Calculated properties

Task: estimate the rev-vdW-DF2 result for LaRu₂GeN (Cmcm).
Answer: calculated bandgap energy 0.00 eV

Task: estimate the PBEsol+DMFT result for nitrogen replacing carbon (N(C)) (next to 3 Cr and 3 Ti) in TiCr₃C₂Si₂ (P3m1) (1/8 substitution).
Answer: highest long-lived on-site d-electron moment in the paramagnetic (PM) phase 0.574 μ_B and largest instantaneous d-shell moment m_inst 1.991 μ_B

Task: estimate the r2SCAN+rVV10 result for a neutral Se-on-Pt antisite (next to 6 Se) in Sn2Pt2SSe7 (P1) (36-atom cell, from the pure elements).
Answer: formation enthalpy 2.01 eV

Task: estimate the PBEsol+D3 result for Ag₂CdGeS₄ (Pna2₁) (remark: doubtful: it includes the strain energy of another functional's geometry).
Answer: formation energy from the elements -0.40 eV per atom

Q: What does r2SCAN+D3(BJ)-ATM+SOC give for a (010)-oriented SrCuTaS₄ surface (P2₁/m) (film 8.3 angstroms in thickness) (remark: doubtful: it includes the strain energy of another functional's geometry)?
A: The specific surface energy is 0.26 J/m2.

Q: What does DFT-r2SCAN give for a neutral yttrium monovacancy (V(Y)) (20-fold site) in YCuAl₂ (C2/m) (36-atom supercell, referenced to the pure elements)?
A: The formation enthalpy is 3.87 eV.

Task: estimate the TM result for La₄HfZrRu₂As₄O₄ (I4̄2m).
Answer: D(E) averaged from about 0.4 eV below to about 0.4 eV above E_F 0.276 states/eV per atom and mixing enthalpy with respect to P4̄m2 La₂ZrRuAs₂O₂ and P4̄m2 La₂HfRuAs₂O₂ -0.105 meV/atom

Task: estimate the WC result for CaAuZn₂Ge (I4mm).
Answer: D(E) averaged from about 0.4 eV below to about 0.4 eV above E_F 0.331 states/eV per atom